[r2SCAN+rVV10//rev-vdW-DF2] the reaction HfCp2N* + H* → HfCpN* + CpH* on Hf/N-terminated HfN(100) (remark: the same calculation in rev-vdW-DF2 missed its lab check; an adsorbate's ring lies on the surface, and has nearly left its metal; the saddle is only one stage's, and another may be higher; the barrier may be far too high, as the path may not begin at the reactant's lowest pose; DFT didn't follow the whole path): ETS − EIS, with the reactants adsorbed separately as the initial state = 2.51 eV
[optB88-vdW//rev-vdW-DF2] reaction of adsorbed TiF4 with adsorbed SiH3 to adsorbed TiF3 and adsorbed SiH3F on Si/Ti-terminated C54-TiSi2(131) (axes a < b < c) (remark: the same calculation in rev-vdW-DF2 missed its lab check): ETS − EIS, with the reactants adsorbed separately as the initial state = 1.04 eV
[RPBE//rev-vdW-DF2] reaction TaH(NH2)Cp2* + H* → Ta(NH2)Cp2* + H2* on N-terminated ε-TaN(10-11) (remark: an adsorbate's ring lies on the surface, and has nearly left its metal; the path's real top is probably higher; only an estimate, as no saddle converged; a reactant or product has no intact minimum): ETS − EIS, with the reactants adsorbed separately as the initial state = 0.97 eV
[RPBE//rev-vdW-DF2] reaction Cu(acac)2* + H* → Cu(acac)* + Hacac* on Al-terminated θ-CuAl2(001) precovered with 16.4 H per nm², 1.83 nm² cell, Hacac: acetylacetone (enol), acac: acetylacetonate (remark: the surface itself rearranges; the layer rearranges into a higher form than its reference, and a lower one may exist; may include a further rebuilding of the surface; only an estimate, as no saddle converged; further bonds break past the saddle): ETS − EIS, with the reactants adsorbed separately as the initial state = 1.90 eV
[r2SCAN+rVV10//rev-vdW-DF2] the reaction Ni(Me-amd)* + H* → Ni* + HMe-amd* on Al-terminated NiAl(100), HMe-amd: N,N'-dimethylacetamidine, Me-amd: N,N'-dimethylacetamidinate (remark: the same calculation in rev-vdW-DF2 missed its lab check): ETS − EIS, with the reactants adsorbed separately as the initial state = 1.45 eV
[rev-vdW-DF2] reaction of adsorbed cyclo[CCHCH2CHCHCHCHCH] with adsorbed O to adsorbed cyclo[CCCH2CHCHCHCHCH] and OH on Rh(100) (remark: this method missed its lab check): ETS − EIS, with the reactants adsorbed separately as the initial state = 1.11 eV
[optB88-vdW//rev-vdW-DF2] the reaction CoCl2* + H* → CoCl* + HCl* on Al/Co-terminated CoAl(110) precovered with 6.6 H per nm², 0.91 nm² cell (remark: the same calculation in rev-vdW-DF2 missed its lab check on clean surfaces' barriers; only an estimate, as no saddle converged): ETS − EIS, with the reactants adsorbed separately as the initial state = 1.26 eV, reverse barrier referenced to the products adsorbed separately = 0.15 eV, change in transition-state energy from the clean surface, with both energies relative to the gas = -0.39 eV
[optB88-vdW//rev-vdW-DF2] reaction Zr(CH3)* + H* → Zr* + CH4* on Al-terminated D023-ZrAl3(110) (remark: the same calculation in rev-vdW-DF2 missed its lab check; the saddle is only one stage's, and another may be higher; a lower minimum lies just before the saddle; DFT didn't follow the whole path): ETS − EIS, with the reactants adsorbed separately as the initial state = 0.55 eV
[rev-vdW-DF2] the reaction Al(CH3)* + H* → Al* + CH4* on Pt(111) (remark: this method missed its lab check): ETS − EIS, with the reactants adsorbed separately as the initial state = 1.47 eV
[r2SCAN+rVV10//rev-vdW-DF2] reaction ScI3* + SiCl3* → ScI2* + SiCl3I* on Sc/Si-terminated ScSi(010) (axes c < a < b) (remark: the same calculation in rev-vdW-DF2 missed its lab check; close to its periodic image, so may depend on the cell's size; only an estimate, as no saddle converged; a reactant or product has no intact minimum; further bonds break past the saddle): ETS − EIS, with the reactants adsorbed separately as the initial state = 0.75 eV
[optB88-vdW//rev-vdW-DF2] surface reaction IrF(ads) + H(ads) → Ir(ads) + HF(ads) on Ir(100) (remark: the same calculation in rev-vdW-DF2 missed its lab check; the saddle is only one stage's, and another may be higher; DFT didn't follow the whole path): ETS − EIS, with the reactants adsorbed separately as the initial state = 1.44 eV
[rev-vdW-DF2] AlH(CH3)2Cl* + RuCl3* → Al(CH3)2Cl* + RuHCl3* step on the (110) surface of RuAl with mixed Al/Ru termination (remark: this method missed its lab check; an earlier saddle may be higher; the top lies below the separated reactants or products): ETS − EIS, with the reactants adsorbed separately as the initial state = -0.11 eV
[optB88-vdW//rev-vdW-DF2] reaction Ru(cymene)(chd)* + O* → Ru(cyclo[C(CH(CH2)(CH3))CHCHC(CH3)CHCH])(chd)* + OH* on Ru(10-15) precovered with 5.9 O per nm², 1.69 nm² cell, chd: 1,3-cyclohexadiene, cymene: p-cymene (remark: the same calculation in rev-vdW-DF2 missed its lab check on clean surfaces' barriers; the layer rearranges into a higher form than its reference, and a lower one may exist; an adsorbate's ring lies on the surface, and has nearly left its metal; an adsorbed state may be short-lived; it may split as it lands; the barrier may be far too high, as the path may not begin at the reactant's lowest pose; the search may have missed a lower arrangement of the layer): ETS − EIS, with the reactants adsorbed separately as the initial state = 1.72 eV
[optB88-vdW//rev-vdW-DF2] elementary step Mo(OH)Cl4(ads) + H(ads) → MoCl4(ads) + H2O(ads) on the Si-terminated (110) surface of Mo5Si3 (remark: the same calculation in rev-vdW-DF2 missed its lab check; the barrier may be far too high, as the path may not begin at the reactant's lowest pose; only an estimate, as no saddle converged; further bonds break past the saddle): ETS − EIS, with the reactants adsorbed separately as the initial state = 1.87 eV
[r2SCAN+rVV10//rev-vdW-DF2] reaction MoOCl4* + SiI3* → MoOCl3* + SiClI3* on Mo/Si-terminated tetragonal MoSi2(110) (remark: the same calculation in rev-vdW-DF2 missed its lab check; close to its periodic image, so may depend on the cell's size): ETS − EIS, with the reactants adsorbed separately as the initial state = 0.95 eV
[rev-vdW-DF2] the reaction Si2H6* + F* → SiH3SiH2* + HF* on Si-terminated HfSi(210) (axes b < c < a) (remark: this method missed its lab check; an adsorbate has partly split; only an estimate, as no saddle converged): ETS − EIS, with the reactants adsorbed separately as the initial state = 1.57 eV
[RPBE//rev-vdW-DF2] reaction MoH2Cp2* + O* → MoH2(cyclo[CCHCHCHCH])(Cp)* + OH* on Mo(110) precovered with 11.4 O per nm², 1.75 nm² cell (remark: an adsorbate's ring lies on the surface, and has nearly left its metal; the layer rearranges into a lower form than its reference; the layer has a lower arrangement that the search missed; the barrier may be far too high, as the path may not begin at the reactant's lowest pose; the layer rearranges into a higher form than its reference, and a lower one may exist): ETS − EIS, with the reactants adsorbed separately as the initial state = 1.71 eV
[r2SCAN+rVV10//rev-vdW-DF2] reaction Ni(dmap)2* + H* → Ni(dmap)* + Hdmap* on Ni/Si-terminated NiSi(111), Hdmap: 1-dimethylamino-2-propanol, dmap: 1-dimethylamino-2-propoxide (remark: the same calculation in rev-vdW-DF2 missed its lab check; the saddle is only one stage's, and another may be higher; the barrier may be far too high, as the path may not begin at the reactant's lowest pose; DFT didn't follow the whole path): ETS − EIS, with the reactants adsorbed separately as the initial state = 3.52 eV
[r2SCAN+rVV10//rev-vdW-DF2] reaction ScBr3* + Al* → ScBr2* + AlBr* on Al/Sc-terminated Al3Sc(111) precovered with 16.4 Al per nm², 1.16 nm² cell (remark: the same calculation in rev-vdW-DF2 missed its lab check on clean surfaces' barriers; the surface itself rearranges; the layer rearranges into a lower form than its reference; an adsorbed state may be short-lived): ETS − EIS, with the reactants adsorbed separately as the initial state = 0.71 eV
[r2SCAN+rVV10//rev-vdW-DF2] reaction ZrCp2Cl2* + Si* → ZrCp2Cl* + SiCl* on Si-terminated ZrSi2(021) (axes c < a < b) (remark: the same calculation in rev-vdW-DF2 missed its lab check; the barrier may be far too high, as the path may not begin at the reactant's lowest pose): ETS − EIS, with the reactants adsorbed separately as the initial state = 0.72 eV
[optB88-vdW//rev-vdW-DF2] TaF5* + Si* → TaF4* + SiF* on TaSi2(10-12) (Si termination, precovered with 11.8 Si per nm²), 1.53 nm² cell (remark: the same calculation in rev-vdW-DF2 missed its lab check on clean surfaces' barriers; the surface itself rearranges; the barrier may be too low, as DFT didn't follow the whole path; DFT didn't follow the whole path): ETS − EIS, with the reactants adsorbed separately as the initial state = 1.08 eV
[r2SCAN+rVV10//rev-vdW-DF2] the reaction CoCp2* + H* → Co(Cp)* + CpH* on Co(0001) (remark: the same calculation in rev-vdW-DF2 missed its lab check; its magnetic state may differ from rev-vdW-DF2's; the path may rise further; a lower path, on which other bonds change too, may exist; an H atom lies under the surface at this top, so a lower path may exist; only an estimate, as no saddle converged): ETS − EIS, with the reactants adsorbed separately as the initial state = 1.47 eV
[optB88-vdW//rev-vdW-DF2] Al(CH3)2* + CuCl* → Al(CH3)2Cl* + Cu* reaction on η2-phase CuAl(001) (Al/Cu-terminated, b < c < a) (remark: the same calculation in rev-vdW-DF2 missed its lab check): ETS − EIS, with the reactants adsorbed separately as the initial state = 0.32 eV
[rev-vdW-DF2] the reaction TiCpCl3* + H* → TiCl3* + CpH* on Si/Ti-terminated Ti5Si3(0001) (remark: this method missed its lab check; the program warned about an electronic state; a much lower path may exist; DFT didn't follow the whole path): ETS − EIS, with the reactants adsorbed separately as the initial state = 2.66 eV
[RPBE//rev-vdW-DF2] Ni(tmeda)Cl2* + AlI3* → Ni(tmeda)Cl* + AlClI3* on the Al-terminated Ni2Al3(10-11) surface, tmeda: tetramethylethylenediamine (remark: further bonds break past the saddle): ETS − EIS, with the reactants adsorbed separately as the initial state = 0.53 eV
[r2SCAN+rVV10//rev-vdW-DF2] reaction NiCp2* + O* → Ni(Cp)* + cyclo[CH(O)CHCHCHCH]* on Ni(111) (remark: the same calculation in rev-vdW-DF2 missed its lab check; the program warned about an electronic state; the path may rise further; a lower path, on which other bonds change too, may exist; only an estimate, as no saddle converged): ETS − EIS, with the reactants adsorbed separately as the initial state = 0.30 eV
[r2SCAN+rVV10//rev-vdW-DF2] reaction SiH4* + F* → SiH3* + HF* on Si-terminated IrSi(011) (axes b < a < c) precovered with 5.1 F per nm², 1.57 nm² cell (remark: the same calculation in rev-vdW-DF2 missed its lab check on clean surfaces' barriers; an adsorbed state may be short-lived; it may split as it lands; the surface itself rearranges; the layer rearranges into a higher form than its reference, and a lower one may exist; the barrier may be too high, as the path starts above the reactants' lowest state; DFT didn't follow the whole path): ETS − EIS, with the reactants adsorbed separately as the initial state = 0.77 eV